Computed values

Ag₃TeSeS₂F in Cm / SevenNet-0 (machine-learned potential) (remark: doubtful: the cell and its end members may not have kept one structure) / energy of mixing from Ag3TeS3F and Ag3TeSe3F in the R3m structure: 1.513 meV/atom